Simulation summary

* ZrTaNb4N6 (C2/m), at 2.5 GPa: r2SCAN meta-GGA calculated band gap 0.00 eV
* Ta2Pt2S5Se3 (Pm): PBE+D3(BJ) calculated band gap 0.00 eV